Calculated properties

- polar orthorhombic HfO$_2$ (space group 29) with cation-site Ca at 3.12% and compensating O vacancies on 1.56% of the O sublattice, (001) film, +2% biaxial strain, Hf$_{31}$CaO$_{63}$ SQS cell, single domain, axis 1 = long axis, axis 3 ∥ P (fluorite reference): r2SCAN (remark: not checked against measurements) piezoelectric modulus d$_{33}$,f of a laterally clamped film along the surface normal -5.80 pm/V
- H-covered Si(001)-(2×1) with rebonded SB step edges, apart from the reacting sites, reaction Si2H5* + H* → SiH2* + SiH4(g) (elimination from an adsorbed fragment; the group's SiH3 leaves with the other site's H) at two neighbouring rebonded atoms at a step's foot (Si-Si2H5 and Si-H), 4.73 nm² slab cell: r2SCAN+rVV10 transition-state interatomic distance of the Si–H bond made in the reaction 1.67 Å, TS bond length of the Si–Si bond that is cleaved 2.81 Å, d(Si–H) at the TS (bond cleaved) 1.65 Å, lower bound on ν$_{imag}$ at the transition state 266 cm^-1